DFT results

Q: What does PBEsol+SOC give for GeBiSbSe4 in I-4m2 (remark: doubtful: it includes the strain energy of another functional's geometry)?
A: The formation energy is -0.18 eV/atom.